{"compound": "GaN (gallium mononitride)", "system": "V_Ga–S_N, charge -1, spin 1/2, about C1 symmetry, nucleus: N with 3 Ga at 1.93 to 1.94 Å, with the most spin", "method": "DFT-HSE06", "isotropic part of the nitrogen-14 hyperfine tensor [MHz]": 38.3, "¹⁴N dipolar HFCC A_dip (A∥ = A_iso + 2A_dip) [MHz]": 39.1, "¹⁴N nuclear quadrupole coupling constant [MHz]": 4.19, "electric field gradient asymmetry parameter": 0.06, "∫(ρ↑ − ρ↓) dV over the atom's Voronoi cell [electrons]": 0.857, "s-orbital spin population in the atom's PAW sphere [electrons]": 0.024}
{"compound": "amorphous In-Ga-Zn oxide (In:Ga:Zn = 3:2:1)", "system": "O atom (bonded to 3 In; 2.34 Å from the defect) at interstitial H (charge -1; as H on metal; nearest metals Ga at 1.7 Å, In at 2.1 Å, In at 2.1 Å, In at 2.9 Å and Ga at 3.2 Å)", "method": "DFT-r2SCAN", "remark": "such values missed their lab check; a learned potential made the glass; usually not the lowest form at this charge", "¹⁷O quadrupolar coupling constant C_Q [MHz]": 4.75, "quadrupolar asymmetry parameter ηQ": 0.85}
{"compound": "amorphous indium gallium oxide with an atomic In:Ga ratio of 1:5", "system": "O atom (bonded to 1 In and 2 Ga at 1.86 to 2.13 Å), quenched sample no. 3, free of defects", "method": "HSE06 on r²SCAN geometries", "remark": "such values missed their lab check; a learned potential made the glass", "¹⁷O quadrupolar coupling constant C_Q [MHz]": 6.13}
{"compound": "SiC (carborundum)", "space_group": "F-43m", "system": "magnesium on the silicon sublattice at the Si-core 30° Shockley partial dislocation, Burgers vector 1/6⟨112⟩, line along ⟨110⟩, glide plane (111), core structure: glide set, with its core atoms paired along the line, one defect per 12.3 Å of line", "method": "HSE06 on r²SCAN geometries", "remark": "not checked against measurements", "ground-state charge of the core-segregated defect with EF at the middle of the band gap [e]": 0.00, "lowest-formation-energy charge state in the bulk crystal, EF at midgap [e]": -1, "ε(0/-2) − E_VBM,bulk at the core [eV]": 2.04, "ε(+1/0) − E_VBM in the bulk [eV]": 0.48, "ε(0/-1) − E_VBM in the bulk [eV]": 0.80, "ε(-1/-2) − E_VBM in the bulk [eV]": 1.29}
{"compound": "β-ZrF4(100) with one added ZrF4 unit", "system": "reaction Zr(acnac)* + 3 F* → ZrF3(acnac)(g) (acnac = 4-iminopent-2-en-2-olate) at the added Zr atom (originally bonded to 6 F), 1.54 nm² cell", "method": "RPBE//r²SCAN+rVV10", "remark": "not checked against measurements", "desorption energy of the etching product [eV]": -0.02}
{"compound": "hydrogen-terminated silicon (100) in the 2×1 reconstruction (one H at each end of every dimer)", "system": "one impact of a neutral 50 eV Ar atom, θi = 0°, b = 0.35 Å from H at +1.4 Å and 0.28 Å from Si at 0 Å relative to the top, T_slab = 0 K", "method": "r²SCAN molecular dynamics", "remark": "not checked against measurements; one trajectory, not a mean", "final kinetic energy of the scattered Ar atom [eV]": 1.68, "fraction of incident energy retained by the reflected Ar [%]": 3.4, "kinetic energy of the H ejected from the front [eV]": 3.13, "exit angle of the H ejected from the front (from the normal) [degrees]": 49, "polar emission angle of reflected argon, measured from the target normal [deg]": 31, "scattering angle of reflected Ar relative to the incident direction [deg]": 149}
{"compound": "extra carbon atom in an interstitial position near the Al2O3/SiC(0001) boundary (4H polytype)", "system": "4.0 Å into the amorphous Al2O3 from interface 2, the C face, (000-1), of 4H-SiC against Al2O3, bonded to 1 Al + 2 O at charge +2, bonded to 5 Al at charge -4, Fermi level at the VBM of 4H-SiC, against graphite", "method": "HISS", "remark": "one site in one model; includes a wider rearrangement of the stack; the defect moves or rebonds away from this site; its depth differs with its charge; not checked against measurements", "formation energy of the defect with charge q = -4 [eV]": 14.90}
{"compound": "NbP (niobium monophosphide)", "space_group": "I41md", "system": "NbAs-type crystal, [001] tensile test, cell otherwise free to relax", "method": "RPBE", "remark": "the same calculation in r2SCAN missed its lab check", "ideal tensile strength σ_ideal at the first Cauchy stress maximum [GPa]": 33.0}